* AgNCO (space group P21/m), sheet, 2 layers: r²SCAN+D4 electron affinity 4.31 eV
* ordered InP0.625Sb0.375 (space group Cm), neutral lithium in an interstitial position, 32-atom cell: DFT-r2SCAN largest shift of a host atom 0.090 Å
* MoWSeTe3, neutral molybdenum antisite on the tungsten site in a sheet, 36-atom cell: DFT-r2SCAN (remark: doubtful) electron affinity 4.03 eV
* Pt2AgSe4 (space group I41/amd), P substituting for Se, 1 in 16: DFT-r2SCAN density of states within about 0.4 eV of the Fermi level 0.417 states/eV per atom
* Al12NbTi3 (space group Im-3m): DFT-HSE06 (remark: doubtful: it includes the strain energy of another functional's geometry) formation energy -0.39 eV per atom
* ScMo5 (space group C2/m), (100) surface, 19.1 Å film: DFT-PBEsol work function 4.07 eV
* ordered K0.5Na2.5P (space group P-6m2): HSE06@PBE theoretical band gap 0.81 eV
* Rh2InP (space group Pmmn): DFT-HSE06 density of states within about 0.4 eV of the Fermi level 0.258 states/eV per atom
* Ir4BiSb3Se4 (space group R3): DFT-PBEsol formation energy -0.43 eV per atom
* AlGa2NAs2 (space group Cm): vdW-DF density of states within about 0.2 eV of the Fermi level 0.024 states/eV per atom
* MoV5 (space group P-3m1), niobium at the vanadium position (site 1 of 3), 1 in 30: DFT-PBEsol substitution energy 0.28 eV
* Li2SiGe3As6 (space group P1): DFT-PBEsol density of states within about 0.4 eV of the Fermi level 0.117 states/eV per atom, shear modulus (Hill average) 22.37 GPa, Young's modulus (Hill average) 58.15 GPa, highest zone-centre vibration of the computed cell 431.9 cm⁻¹, energy of mixing from LiGe2As3 and LiSi2As3 in the Imm2 structure -0.138 meV/atom, Poisson's ratio (Hill average) 0.300
* Ca2RaAs2 (space group P-3m1), (11-20) surface plane, 9.7 Å film: SCAN ionization potential 3.67 eV
* AlHf4C2Se (space group P-6m2), sulfur at the selenium position, 1 in 4: DFT-r2SCAN density of states within about 0.4 eV of the Fermi level 0.229 states/eV per atom
* Cd2Rb3KCl4Br4 (space group Amm2): PET-OMAD-S+D3(BJ) (machine-learned potential) volume 30.6 Å³ per atom
* Sc2FeC2 (space group C2/m), (010) surface, 9.2 Å film: DFT-HSE06 density of states within about 0.2 eV of the Fermi level 0.214 states/eV per atom, spin polarisation near the Fermi level 17.54 %, largest spin moment on one atom 2.450 μB
* Rh4NiZn (space group C2/m), (010) surface, 15.7 Å film: PET-OMat-S (machine-learned potential) surface energy 2.33 J/m²
* Sc8C2O (space group C2/m): DFT-PBEsol volume 17.5 Å³ per atom
* Cd2Sr3P4 (space group C2/m), (0 1 0) surface plane, 8.6 Å film: DFT (LDA) electron affinity 2.81 eV
* HgCu2SiSe2Te2 (space group Fmm2), (1 1 0) surface plane, 5.9 Å film: DFT-HSE06 theoretical smallest direct gap 0.849 eV
* CoIrGe2 (space group Fm-3m): DFT-HSE06 theoretical band gap 0.00 eV
* In2Sb2S3Te3 (space group R3m), zinc at the indium position (next to 6 S), 25% Zn: r²SCAN+D3(BJ) (remark: doubtful: the k-mesh, or the interpolation on it, may be too coarse) theoretical widest gap near the Fermi level 0.292 eV
* GaHf4N2 (space group P21/m), neutral nitrogen antisite on the gallium site, 28-atom cell: r²SCAN+D3(BJ) density of states within about 0.4 eV of the Fermi level 0.289 states/eV per atom
* Ge2SnSiO8 (space group P-1): r²SCAN+D3(BJ) (remark: doubtful: it includes the strain energy of another functional's geometry) energy of mixing from GeSiO4 and GeSnO4 in the P21/c structure 36.82 meV/atom